Simulation summary

MnCo2 (space group P-3m1), +1% [1-100] uniaxial strain by LDA => D(E) averaged from about 0.2 eV below to about 0.2 eV above EF 1.578 states/eV per atom, Fermi-surface average of vF 2.812 10⁵ m/s, strain energy per atom 1.413 meV/atom, uniaxial tensile stress (negative in compression) 4.491 GPa